DFT results

With r²SCAN, we obtain for MgCu2-type BaPt2 a depth of absorption at 30.4 nm by TDDFT of 15.9 nm, a depth of absorption at 58.4 nm by TDDFT of 4.8 nm, a reflectance at 30.4 nm by TDDFT of 1.51 % and a reflectance at 58.4 nm by TDDFT of 19.5 %. Calculations on LiAlCl4 (Pmn2_1, orthorhombic) with LDA yield a depth of absorption at 30.4 nm by TDDFT of 462.2 nm, a depth of absorption at 58.4 nm by TDDFT of 13.8 nm, a reflectance at 30.4 nm by TDDFT of 0.25 %, a reflectance at 58.4 nm by TDDFT of 7.2 % and a depth of absorption at 30.4 nm over that at 58.4 nm of 33.6. With LDA, we obtain for W4Tc (I4/m) a depth of absorption at 30.4 nm by TDDFT of 12.3 nm, a depth of absorption at 58.4 nm by TDDFT of 5.1 nm, a reflectance at 30.4 nm by TDDFT of 1.18 % and a reflectance at 58.4 nm by TDDFT of 45.3 %. Calculations on SbCl3 (P6_3/m, hexagonal) with LDA yield a depth of absorption at 30.4 nm by TDDFT of 163.6 nm, a depth of absorption at 58.4 nm by TDDFT of 15.5 nm, a reflectance at 30.4 nm by TDDFT of 0.18 %, a reflectance at 58.4 nm by TDDFT of 5.4 % and a depth of absorption at 30.4 nm over that at 58.4 nm of 10.5. Calculations on AlSiCN (P3m1, trigonal) with LDA yield a depth of absorption at 30.4 nm by TDDFT of 40.6 nm, a depth of absorption at 58.4 nm by TDDFT of 11.9 nm, a reflectance at 30.4 nm by TDDFT of 0.69 % and a reflectance at 58.4 nm by TDDFT of 27.4 %. Calculations on PaP2S6 (R-3, rhombohedral) with LDA yield a depth of absorption at 30.4 nm by TDDFT of 71.5 nm, a depth of absorption at 58.4 nm by TDDFT of 14.3 nm, a reflectance at 30.4 nm by TDDFT of 0.41 %, a reflectance at 58.4 nm by TDDFT of 8.1 % and a depth of absorption at 30.4 nm over that at 58.4 nm of 5.0. Calculations on KGdS4 (P4/nbm, tetragonal) with LDA yield a depth of absorption at 30.4 nm by TDDFT of 40.8 nm, a depth of absorption at 58.4 nm by TDDFT of 15.0 nm, a reflectance at 30.4 nm by TDDFT of 0.64 %, a reflectance at 58.4 nm by TDDFT of 6.0 % and a depth of absorption at 30.4 nm over that at 58.4 nm of 2.7. With r²SCAN, we obtain for TcRu2 (P6_3/mmc, hexagonal) a depth of absorption at 30.4 nm by TDDFT of 18.6 nm, a depth of absorption at 58.4 nm by TDDFT of 3.9 nm, a reflectance at 30.4 nm by TDDFT of 0.57 % and a reflectance at 58.4 nm by TDDFT of 34.9 %. Calculations on LiAlS4 (P2_1/c, monoclinic) with LDA yield a depth of absorption at 30.4 nm by TDDFT of 289.6 nm, a depth of absorption at 58.4 nm by TDDFT of 16.6 nm, a reflectance at 30.4 nm by TDDFT of 0.30 %, a reflectance at 58.4 nm by TDDFT of 14.8 % and a depth of absorption at 30.4 nm over that at 58.4 nm of 17.4. Calculations on WNi4 (I4/m, tetragonal) with LDA yield a depth of absorption at 30.4 nm by TDDFT of 11.5 nm, a depth of absorption at 58.4 nm by TDDFT of 7.0 nm, a reflectance at 30.4 nm by TDDFT of 1.19 % and a reflectance at 58.4 nm by TDDFT of 10.7 %. Calculations on TaRuPt4Si (P4/mmm, tetragonal) with LDA yield a depth of absorption at 30.4 nm by TDDFT of 9.2 nm, a depth of absorption at 58.4 nm by TDDFT of 5.4 nm, a reflectance at 30.4 nm by TDDFT of 2.36 % and a reflectance at 58.4 nm by TDDFT of 22.9 %. With LDA, we obtain for CrBr2 (P4_2/mnm, tetragonal) a depth of absorption at 30.4 nm by TDDFT of 99.8 nm, a depth of absorption at 58.4 nm by TDDFT of 14.1 nm, a reflectance at 30.4 nm by TDDFT of 0.23 %, a reflectance at 58.4 nm by TDDFT of 6.0 % and a depth of absorption at 30.4 nm over that at 58.4 nm of 7.1. With LDA, we obtain for rock-salt EuS a depth of absorption at 30.4 nm by TDDFT of 24.4 nm, a depth of absorption at 58.4 nm by TDDFT of 16.8 nm, a reflectance at 30.4 nm by TDDFT of 0.98 %, a reflectance at 58.4 nm by TDDFT of 2.1 % and a depth of absorption at 30.4 nm over that at 58.4 nm of 1.5. Calculations on IrPt2B3 (P6_3/mmc, hexagonal) with LDA yield a depth of absorption at 30.4 nm by TDDFT of 12.1 nm, a depth of absorption at 58.4 nm by TDDFT of 5.4 nm, a reflectance at 30.4 nm by TDDFT of 2.79 % and a reflectance at 58.4 nm by TDDFT of 25.8 %. Calculations on Re3Be2Al (P4/mmm, tetragonal) with LDA yield a depth of absorption at 30.4 nm by TDDFT of 60.6 nm, a depth of absorption at 58.4 nm by TDDFT of 7.5 nm, a reflectance at 30.4 nm by TDDFT of 0.08 % and a reflectance at 58.4 nm by TDDFT of 33.6 %. Calculations on Cs2MgGeCl6 (Fm-3m, cubic) with LDA yield a depth of absorption at 30.4 nm by TDDFT of 129.0 nm, a depth of absorption at 58.4 nm by TDDFT of 11.7 nm, a reflectance at 30.4 nm by TDDFT of 0.35 %, a reflectance at 58.4 nm by TDDFT of 12.4 % and a depth of absorption at 30.4 nm over that at 58.4 nm of 11.0.